## HfTiSe3 (space group P21/m)
HSE06 results
calculated band gap: 0.0 eV

## Al2BPSb2 (space group Imm2)
PBEsol+D3(BJ) results
calculated band gap: 0.0 eV

## GeLaRu (space group P4/nmm)
PBEsol+DMFT results
calculated band gap: 0.0 eV

## ZrTiSe2H2Br2 (space group R3m), 1 + 1 superlattice
DD-r2SCANH results
calculated band gap: 2.1 eV

## B19 TiAu (space group Pmma)
HSE06 results
calculated band gap: 0.0 eV

## CrFeIr2 (space group P2/m), 2 + 2 superlattice
LDA results
calculated band gap: 0.0 eV

## ordered MgSi0.5Ge0.5O3 (space group C2/m), 1 + 1 superlattice
HSE06 results
calculated band gap: 5.6 eV

## STa2 (space group P4/nmm)
LDA results
calculated band gap: 0.0 eV

## CdNiPtZr (space group F-43m)
r2SCAN-L results
calculated band gap: 0.0 eV

## Au2Ga (space group Pnma)
PBEsol results
calculated band gap: 0.0 eV

## δ-Al3Pd2
PBEsol results
calculated band gap: 0.0 eV

## Rh3Fe (space group P63/mmc)
r²SCAN results
calculated band gap: 0.0 eV